Formula	Symmetry	Case	Method	Remark	Result
HfCo4Ag	F-43m, no. 216	neutral nitrogen in an interstitial position, 24-site supercell	HSE12s	-	average DOS within approximately ±0.4 eV of the Fermi level 0.266 states/eV per atom; spin polarisation in the vicinity of the Fermi level 13.20 %; total spin magnetic moment of the cell 28.6 μ_B; largest on-site spin moment 2.219 μ_B
K2Li3AgV2O8	P-4, no. 81	-	PBEsol	-	mean atomic volume 12.9 A^3/atom
Ag3Cu2	R-3m	(11-20) surface, 11.1 Å film	r2SCAN+D4	-	calculated band gap 0.00 eV
Ba2Pt4InSn	P-3m1, no. 164	-	r2SCAN+SOC	doubtful	average DOS within approximately ±0.2 eV of the Fermi level 0.452 states/eV per atom